[DFT (PBEsol)] VPd5Se (P4/mmm, #123): net spin moment = 0.2 Bohr magnetons per atom
[r²SCAN+rVV10] LaVP2 (P4/nmm, #129): net spin moment = 0.5 Bohr magnetons per atom
[DFT (r2SCAN)] BaGa5Si3 (P2_1/m, #11): ρ = 4.83 g/cm^3, energy above the convex hull of competing phases = 40 meV per atom, cohesive energy Ec = 3.60 eV atom⁻¹, density of states at the Fermi level = 0.09 per eV per atom
[r²SCAN+rVV10] In2CrTe4 (P-3m1, #164): average volume per atom = 33 Å3/atom
[r²SCAN+U] Sr3NiO4 (C2/m, #12): formation energy per atom = -2.6 eV atom⁻¹
[r²SCAN0] Li2Ca2NdYF12 (Pc, #7): formation energy per atom = -4.2 eV atom⁻¹
[r²SCAN+U] Ba2NiIrO6 (Fm-3m, #225): ρ = 7.90 g/cm^3, energy above the convex hull of competing phases = -27 meV per atom
[HSEsol] AgHg2Si2F13 (P-1, #2): calculated minimum direct band gap = 3.22 eV, calculated band gap including spin-orbit coupling = 3.15 eV, ρ = 4.93 g/cm^3, energy above the convex hull of competing phases = 29 meV per atom